* SiN:H (amorphous, H content 20 at.%, model Si44N62H26), reaction Si-H + NH3 → Si-NH2 + H2 of one molecule with one Si-H bond, H bound to 1 Si is displaced from Si with 1 H and 3 N ligands, at a single representative 1.46 Å bond: r2SCAN+rVV10 (remark: not checked against measurements; the glass is a bond-switching model) pre-reactive complex energy relative to the separated reactants (free molecule and empty glass) -0.77 eV
* OH* on Ir(111), cell cross-section 1.03 nm^2: RPBE//rev-vdW-DF2 E_form per adsorbate (mean, 1.0 nm⁻², reference states H2O(g), H2(g)) 0.67 eV, E_form per adsorbate (mean, 15.5 nm⁻², reference states H2O(g), H2(g)) 0.47 eV
* amorphous In-Ga-Zn oxide (In:Ga:Zn = 3:1:1), O atom (bonded to 2 In, 1 Ga and 1 Zn at 1.80 to 2.22 Å), defect-free, quenched sample 2: r2SCAN (remark: such values missed their lab check; a learned potential made the glass) ¹⁷O C_Q -2.29 MHz, ηQ 0.60
* methylated amorphous SiO2 (a model of SiOCH), with 2.8 Si-CH3 and 1.4 OH per nm², reaction O-H* + SiH(NMe2)3 → O-Si(NMe2)3* + H2 (SiH(NMe2)3 = tris(dimethylamino)silane), 1.45 nm² cell: r2SCAN+rVV10 (remark: one patch of a glass that a learned potential made; the slab may have a lower form) newly formed Si-O bond length in the product 1.64 Å
* polar orthorhombic Hf0.5Zr0.5O2 with Ge substituting for 9.38% of the cations, unstressed, a single quasi-random Zr15Hf14Ge3O64 supercell, uniform P reversal in which polar and spacer layers trade places: PBEsol (remark: not checked against measurements; another path to the same state is lower) polarisation switching barrier 41.4 meV per formula unit
* gaseous MoMeCl3⁻, quartet, anion of: trichloro(methyl)molybdenum: B2GP-PLYP-D3(BJ)//ωB97X-D3(BJ) (remark: the doublet is spin-contaminated, so the true gap may differ much) change in electronic energy from quartet to doublet 0.56 eV
* the gas-phase dissociation Zr(NH2)2(NMe2)2 → Zr(NH2)2(NMe2) + NMe2: B2GP-PLYP-D3(BJ)//ωB97X-D3(BJ) (remark: not checked against measurements) bond dissociation energy D_0 3.82 eV
* the reaction cyclo[C(CH2CH3)(SiH2)CHCHCHCH]* → (EtCp)* + SiH2* on Ni-terminated δ-Ni2Si(100) (axes b < a < c): RPBE//rev-vdW-DF2 activation energy (Ea) relative to the adsorbed reactant state 1.00 eV
* the gas-phase dissociative electron attachment e⁻ + SiHFBrI → SiHFBr + I⁻: r2SCAN-D4//ωB97X-D3(BJ) (remark: not checked against measurements) thermochemical threshold at 0 K 0.12 eV
* Si(100)(2×1) with two H atoms per dimer (one on each Si), etch step (*Si)2SiBr2 + HBr(g) → (*Si)SiBr3 + *SiH (HBr breaking the Si-Si back bond; once the site has reacted with 1 HBr), supercell cross-section 1.18 nm²: transition-state theory on HSE06-D3(BJ)//r2SCAN+rVV10 with a ωB97M-V cluster correction (remark: r2SCAN+rVV10 missed its lab check on barriers) log₁₀ of the barrier-crossing rate (s⁻¹ per free site) from the gas phase at 25 °C and 1 Torr -19.7, log₁₀ of the barrier-crossing rate (s⁻¹ per free site) from the gas phase at 250 °C and 1 Torr -10.0, log₁₀ of the barrier-crossing rate (s⁻¹ per free site) from the gas phase at 600 °C and 1 Torr -4.7, log10 of the rate constant in s⁻¹ for reaction from the adsorbed state at 25 °C -13.1, log10 of the rate constant in s⁻¹ for reaction from the adsorbed state at 250 °C -2.4
* β-Si3N4(0001) surface terminated with 6.0 NH2 and 6.0 NH per nm², band of the antisymmetric N-H stretch of NH2 bonded to Hf and Si (mixed with the N-H stretch of weakly hydrogen-bonded NH bonded to two Si; one mode per cell) at the reacting site after the step N-H* + Hf(NMe2)4 → N-Hf(NMe2)3* + HNMe2, supercell cross-section 1.5 nm²: r2SCAN+rVV10 (remark: such values missed their lab check in r2SCAN+rVV10; the product may have lower forms) harmonic vibrational frequency 3528 cm-1, harmonic frequency with H replaced by D 2594 cm-1
* gaseous RuHCl3⁻, doublet, anion of: trichlorohydridoruthenium: ωB97M-V//ωB97X-D3(BJ) (remark: a ground state's spin is unsure) electronic energy difference E(quartet) − E(doublet) 0.08 eV
* the reaction AlH(CH3)2* + RhF6* → AlH(CH3)2F* + RhF5* on Al/Rh-terminated RhAl(110): harmonic transition-state theory on r2SCAN+rVV10//rev-vdW-DF2 (remark: the same calculation in rev-vdW-DF2 missed its lab check on barriers; a bond is so stretched that an adsorbate may be little more than its pieces; only an estimate, as no saddle converged) 200 °C forward rate constant per site at unit coverages, log10(k/s⁻¹) 12.8, 300 °C forward rate constant per site at unit coverages, log10(k/s⁻¹) 12.6, 400 °C forward rate constant per site at unit coverages, log10(k/s⁻¹) 12.4
* wurtzite-type ZnO with beryllium substituted on 41.7% of the cation sites, σ = 0, monodomain, single SQS configuration, Zn28Be20O48: r2SCAN (remark: the same calculation in r2SCAN+rVV10 missed its lab check) piezoelectric strain constant d33 5.1 pm/V, piezoelectric strain constant d31 -2.8 pm/V, piezoelectric strain constant d15 -5.1 pm/V, thin-film piezoelectric coefficient d33,f along c, substrate-clamped 2.74 pm/V
* Mo(CO)5 adsorbed on Si-terminated Mo3Si(110): rev-vdW-DF2 (remark: this method missed its lab check; a bond is so stretched that an adsorbate may be little more than its pieces) E_form using solid Mo and CH4, H2O and H2 gases as references 7.76 eV
* H_i in a-In-Ga-Zn-O (In:Ga:Zn = 1:4:1), site mean: HISS (remark: a learned potential made the glass; not checked against measurements; in r2SCAN it would probably ionise first at some sites; a larger cell would probably lower r2SCAN's barrier at some sites) minimum one-step migration barrier of H from a metal cation to a lattice oxygen, giving OH, in the -1 charge state 1.44 eV
* vapor-phase ligand metathesis of GaF3 with AlI3 giving GaF2I and AlFI2: PBE0-D3(BJ)//ωB97X-D3(BJ) (remark: not checked against measurements) molar reaction enthalpy ΔrH at T = 298 K -79.1 kJ mol⁻¹
* gaseous MoCpF, name: (cyclopentadienyl)fluoromolybdenum: r2SCAN-D4//ωB97X-D3(BJ) (remark: the singlet is spin-contaminated, so the true gap is probably about twice this) singlet–triplet electronic energy gap (ES − ET) 0.22 eV
* low-density non-crystalline InGaZnO4 (mass density 5.53 g/cm³), In atom (bonded to 5 O; 3.04 Å from the defect) at an O vacancy (charge 0; the missing O was bonded to 3 In and 1 Ga; nearest metals In at 2.2 Å, Ga at 2.2 Å, In at 2.4 Å, In at 2.8 Å and In at 3.0 Å): HSE06 on r2SCAN geometries (remark: such values missed their lab check, which had only other elements; a learned potential made the glass; the sign means little, as η is near 1) C_Q (e²qQ/h) of ¹¹⁵In -79 MHz
* gas-phase ion-pair formation e⁻ + GaMe2(OAc) → GaMe(OAc)⁺ + CH3⁻ + e⁻: PBE0-D3(BJ)//ωB97X-D3(BJ) (remark: not checked against measurements) thermochemical threshold at 0 K 9.64 eV
* monoclinic HfO2(010) sandwiched between TiN(001) electrodes with an excess of 3.7 O atoms/nm², Ti atom (bonded to 5 N at 1.94 to 2.15 Å; 2.3 Å from the defect's centre; in the electrode's outer plane) at an O vacancy (2.0 Å into the monoclinic HfO2(010) from the electrode's outer plane) in a stack: PBEsol ΔSCF on r2SCAN geometries (remark: atoms' shifts narrowly missed their lab check; one small model of the interface; a lower structure may be missing) Ti 2p core-level shift relative to the same atom in the defect-free structure -0.53 eV, initial-state term of ΔEB(Ti 2p) relative to the same atom in the defect-free model -0.63 eV, final-state component of the Ti 2p CLS vs. the same atom in the defect-free cell 0.10 eV
* Mo (Im-3m, No. 229), Si_Mo at the (112) CTB: PBEsol on r2SCAN geometries (remark: not checked against measurements) segregation energy at the site closest to the fault plane (negative = bound) -0.002 eV, segregation energy at the lowest-energy site near the fault (negative = bound) -0.157 eV
* hydroxylated monoclinic HfO2(-111), with 2.3 terminal OH and 2.3 bridging OH per nm², band of the symmetric C-H stretch of CH3 bonded to Si (the lower in wavenumber of 2 such; one mode per cell) at the reacting site after the step O-H* + SiMe2(NMe2)2 → O-SiMe2(NMe2)* + HNMe2, 1.3 nm² cell: PBEsol (remark: not checked against measurements; the product may have lower forms; rough, from few k-points) IR intensity per cell summed over both in-plane directions 1.7 km/mol
* 5-layer stack of MoS2 in AbA BcB CbC BcB CbC stacking, sites labeled bottom to top, uppercase for anions and lowercase for cations: rev-vdW-DF2 (remark: not checked against measurements) V_2 − V_1 (mean electrostatic potential at each layer's atoms, layers numbered from the bottom) -53.1 mV, V_3 − V_2 (mean electrostatic potential at each layer's atoms, layers numbered from the bottom) -1.5 mV, V_4 − V_3 (mean electrostatic potential at each layer's atoms, layers numbered from the bottom) -0.1 mV, V_5 − V_4 (mean electrostatic potential at each layer's atoms, layers numbered from the bottom) -8.7 mV
* HfZrO4 (Pc), Al on Hf's site, polar orthorhombic phase, Hf and Zr in alternate (001) planes, charge +1, spin 1, about C1 symmetry, nucleus: O with 1 Hf at 2.02 Å, 1 Zr at 2.12 Å and 1 O at 2.26 Å, 2.78 Å from the atom with the most spin: PBEsol on HSE06 geometries (remark: a lower, rearranged state exists) a_iso(¹⁷O) -10.9 MHz, ¹⁷O anisotropic HFCC A_aniso (A∥ = A_iso + 2A_aniso) -38.6 MHz, nuclear quadrupole coupling constant of ¹⁷O -7.77 MHz, net spin within the atom's Voronoi cell 0.501 electrons
* free-standing (110)-cut membrane of rutile-structured GeO2 (P42/mnm) comprising 4 cationic layers, lateral cell dimensions optimized, as-cut areas used, no adsorbates: r2SCAN+rVV10 (remark: not checked against measurements) average net cation charge from Bader analysis in cation layer 1 from the surface, mean of both surfaces 2.52 e, average net cation charge from Bader analysis in cation layer 2 from the surface, mean of both surfaces 2.59 e
* amorphous InGaZnO_x (In/Ga/Zn molar ratio 2/1/2), Ga atom (neighbours O at 1.80, 1.81, 1.86 and 1.86 Å; nearest metal Ga at 3.12 Å), defect-free, melt-quenched sample 1: LAK ΔSCF on r2SCAN geometries (remark: not checked against measurements; a learned potential made the glass) Ga 2p core-level shift (CLS) from the mean Ga binding energy in the pristine film -0.29 eV
* initially bare Cu(110), after adsorbing 1.4 N per nm², 0.72 nm² cell: r2SCAN+rVV10 (remark: from a provisional projection) ICOHP(N-Cu), mean for added N bonded to 5 Cu -2.25 eV, mean BO(N–Cu) by ICOBI, added N bonded to 5 Cu 0.31
* layer of N,N'-dimethylacetamidinate adsorbed on Ru(10-15), 1.69 nm² cell, Me-amd: N,N'-dimethylacetamidinate: rev-vdW-DF2 (remark: not checked against measurements) E_f/adsorbate (mean) at 0.6 per nm², gas references CH4, NH3 and H2 1.91 eV, E_f/adsorbate (mean) at 1.2 per nm², gas references CH4, NH3 and H2 2.13 eV, E_f/adsorbate (mean) at 1.8 per nm², gas references CH4, NH3 and H2 2.23 eV, E_f/adsorbate (mean) at 2.4 per nm², gas references CH4, NH3 and H2 2.32 eV, E_f/adsorbate (mean) at 3.0 per nm², gas references CH4, NH3 and H2 2.47 eV, E_f/adsorbate (mean) at 3.5 per nm², gas references CH4, NH3 and H2 2.69 eV
* layered hexagonal (held flat) AlN with Ca on 25% of the cation sites and Si on 25% of the cation sites, stress-free, one quasi-random Al24Ca12Si12N48 cell: r2SCAN (remark: not checked against measurements) unit-cell parameter a 3.408 Å, lattice constant c 4.500 Å
* 4H-SiC, P–Sc complex (P_C–Sc_Si), 4H polytype, charge +1, Cs but nearly C3v symmetry, atom: the defect's P, with 3 Si and 1 Sc as neighbours: HSE06 at r2SCAN's lattice largest wavenumber from the one-atom partial Hessian (rest of the lattice frozen) 461 cm-1
* the gas-phase ion-pair formation e⁻ + Ge(tBu)Cl3 → GeCl3⁻ + tBu⁺ + e⁻: PBE0-D3(BJ)//ωB97X-D3(BJ) (remark: not checked against measurements) thermochemical threshold at 0 K 5.96 eV